## the gas-phase dissociative ionization e⁻ + Mo(CO)(PF3) → Mo(PF3) + CO⁺ + 2 e⁻
r²SCAN-D4//ωB97X-D3(BJ) results
remark: not checked against measurements; a ground state's spin is unsure
thermochemical threshold at 0 K: 15.93 eV